(110)-oriented Co2Ni surface in Cmcm, outermost layer half a layer of Co, subsurface CoNi; r²SCAN; direction-averaged surface stress (tensile positive): 1.3 N/m
(010)-oriented K2HgCl4·H2O surface in Pbam, outermost layer KCl2, subsurface K; r²SCAN; direction-averaged surface stress (tensile positive): 0.1 N/m
Sr2InIrO6 in P21/c, (010) surface, ending in O over O; r²SCAN; direction-averaged surface stress (tensile positive): 0.1 N/m
TmNiB4 in Pbam, (010) surface, ending in 2 B over Tm; r²SCAN; direction-averaged surface stress (tensile positive): 2.4 N/m